| compound | symmetry | system | theory | remark | calculated smallest direct gap [eV] | expt. |
|---|---|---|---|---|---|---|
| (11-20)-oriented KNaCd2Sb2 surface | P-3m1, #164 | 4.8 Å thick | PBEsol+D3 | - | 0.866 | - |
| Cd3Hg2SeTe4 | Imm2 | (100) surface, 6.8 Å film | HSE06 | - | 1.708 | - |
| (010)-oriented InGa4AsSb4 surface | Cm, #8 | 4.3 Å thick | HISS | - | 2.096 | - |
| HgSe | Pmn2_1, #31 | - | PBEsol | - | 0.295 | HgSe (F-43m): band gap 0.0 eV (zero-gap material) |
| (110)-oriented Rb2HgO2 surface | I4/mmm, #139 | 5.8 Å thick | HSE06 | - | 3.405 | - |
| Pb2CdSTe2 | P-3m1, #164 | - | HSE06 | - | 1.244 | - |
| ZnAlPS | - | (11-20)-oriented film, ≈13-Å-thick layer with the outermost P substituted by Sb, indices in the ordered crystal's lattice basis | TASK | - | 2.497 | - |
| (110)-oriented Ag2SiAs2 surface | I-42d, #122 | 12.0 Å thick | HSE06 | - | 1.598 | - |
| (001)-oriented SrSeO3 surface | P2_1/m, #11 | 18.7 Å thick | HSE06 | - | 5.191 | - |
| Ba2AuO2Br | R-3m | - | HSE06 | - | 3.550 | - |
| ZnO | I4/m, #87 | - | GW (G0W0@PBEsol) | - | 2.636 | ZnO (wurtzite, P63mc): band gap 3.2 eV |
| (110)-oriented BaAgSbSe3 surface | P2_1/m, #11 | 11.3 Å thick | HSE06 | - | 1.764 | - |
| (100)-oriented Na5HCl4 surface | I4/mmm, #139 | 5.9 Å thick | HISS | - | 4.702 | - |
| Ca6S5 | C2/m, #12 | - | PBEsol | doubtful: the gap is so narrow that the bands may be crossed or inverted | 0.168 | - |
| (110)-oriented Hg2SSe surface | I-42d, #122 | 8.5 Å thick | PBEsol+D3(BJ) | - | 0.655 | - |
| Ga3PAs2 | C2 | (100) surface, 17.8 Å film | HSE06 | - | 1.567 | - |